With r²SCAN, we obtain for a (0 0 1)-oriented Ru1 Si2 Th1 surface (space group No. 11) a γ_surf of 1.45 J/m^2.
With r2SCAN+rVV10, we obtain for a (0 0 1)-oriented As1 Cd1 Sb1 surface (space group No. 5) (remark: may be polar) a γ_surf of 0.78 J/m^2.
With r²SCAN, we obtain for a (1 0 2)-oriented As1 Li1 Sr1 surface (space group No. 62) a γ_surf of 0.76 J/m^2.
With r²SCAN, we obtain for a (1 1 1̄)-oriented Ba2 H10 Mg3 surface (space group No. 12) a γ_surf of 0.59 J/m^2.
Calculations on the (103) surface of Ti5In4Al (space group P4/mmm) with GGA-PBEsol yield a γ_surf of 1.59 J/m^2.
With r2SCAN+U+rVV10, we obtain for the (100) surface of Ti2SnO6 (space group P42/mnm) a γ_surf of 1.33 J/m^2.
Calculations on a (1 1 1)-oriented Pt4 V1 surface (space group No. 65) with r²SCAN yield a γ_surf of 2.20 J/m^2.
With r2SCAN+rVV10, we obtain for a (1 3 1)-oriented I2 Se1 Tl4 surface (space group No. 64) (remark: perhaps lowered by a distortion) a γ_surf of 0.20 J/m^2.